## substitutional F at the Ir site 4.4 Å below the Al/Ir-terminated IrAl(110) surface
BEEF-vdW on rescaled rev-vdW-DF2 geometries results
remark: the same calculation in rev-vdW-DF2 missed its lab check on pure metals
E<sub>f</sub>(F_Ir) vs. HF(g) − 0.5 H<sub>2</sub>(g) and solid Ir: 2.88 eV

## alpha-quartz silicon dioxide (space group No. 154), substitutional Ge impurity at the Si site, spin magnetic moments of 0 and 1 μB in charge states 0 and -1, respectively
HISS results
remark: the same atoms are lower as another defect; one vibration describes it poorly; from an extrapolated curve; such values missed their lab check
dimensionless Huang–Rhys coupling constant S for the defect relaxing in charge state -1 from its charge 0 geometry: 79

## Σ77 (8-23)[11-2] symmetric tilt grain boundary in CsCl-type RhAl
DFT-r2SCAN results
site-to-nucleus distance of the largest interstitial site: 2.25 Å

## reaction Ti(N(CH3)2)2* + H* → Ti(N(CH3)2)* + HN(CH3)2* on Al-terminated γ-TiAl(110)
r2SCAN+rVV10//rev-vdW-DF2 results
remark: this method puts whole depositions too far uphill; the energy of spin polarization is rev-vdW-DF2's; the slab's lower magnetic state isn't used
Δ<sub>r</sub>E for separately adsorbed species: 1.19 eV